Simulation summary

HISS + one-dimensional multiphonon theory with HSE06 coupling predicts that a defect pair of a Ga dopant on an In site and an In-site vacancy (GaIn–VIn) in bixbyite indium sesquioxide (Ia3̄) (first In site 6-coordinate by O, mean 2.19 Å, second In site 6-coordinate by O, mean 2.19 Å, spin-only moments 1 μB (charge 0) and 0 μB (charge -1)) (remark: the host also self-traps holes; from an extrapolated curve; other routes probably dominate; such values missed their lab check badly, and real capture can be far faster) has a direct multiphonon-emission cross section for valence-band hole capture at room temperature, q = -1 of 2.8e-16 cm².
DD-r²SCAN + one-dimensional multiphonon theory with HSE06 coupling gives C on Si's site next to Hf on Si's site in beta-Si3N4 (P63/m) (net spin 0 μB at charge -2 and 1 μB at charge -3) (remark: it has rearranged away from the named sites; from an extrapolated curve; the repulsion is overstated; such values missed their lab check badly, and real capture can be far faster) an electron capture cross section by direct multiphonon emission at room temperature for the defect in charge state -2 of 1.4e-21 cm².